Simulation summary

ordered SnTe0.5S1.5 (R-3m) by DFT-PBEsol -> volume 26 Å3/atom